Computed values

Calculations on CdNa$_2$GeSe$_4$ in I$\bar{4}$2m with PET-OMat-S (machine-learned potential) yield a bulk modulus B$_0$ of 22 GPa.
Calculations on Bi$_2$CuNi in P$\bar{3}$m1 with PBEsol yield a bulk modulus B$_0$ of 93 GPa.
Calculations on AlRuW in P3$_1$12 with SevenNet-l3i5 (machine-learned potential) (remark: doubtful: the cell is unstable against strain in DFT) yield a bulk modulus B$_0$ of 210 GPa.
With PBEsol, we obtain for Cs2Na3LiSbAs in Pm a bulk modulus B$_0$ of 14 GPa.
With PET-OMat-S (machine-learned potential), we obtain for TiCu$_2$BaTe$_3$Se in P1 a bulk modulus B$_0$ of 27 GPa.
With vdW-DF2, we obtain for WGeSi in P4/mmm a bulk modulus B$_0$ of 144 GPa.
Calculations on AlGa$_2$N$_2$As in P3m1 with PBEsol yield a bulk modulus B$_0$ of 120 GPa.
Calculations on Ba2FeInO6 in Fm-3m with HSEsol (remark: not the ground state) yield a bulk modulus B$_0$ of 162 GPa.
With MACE-MPA-0 (machine-learned potential), we obtain for HfRuFe4 in F-43m a bulk modulus B$_0$ of 166 GPa.
With PET-OMAD-S+D3(BJ) (machine-learned potential), we obtain for Ag$_2$SrSe$_2$ in I4/mmm a bulk modulus B$_0$ of 59 GPa.
With PBEsol, we obtain for AgLiP$_2$ in C2/m a bulk modulus B$_0$ of 40 GPa.
Calculations on ordered Mo$_{1.5}$W$_{1.5}$Pt in C2 with MACE-MPA-0 (machine-learned potential) yield a bulk modulus B$_0$ of 238 GPa.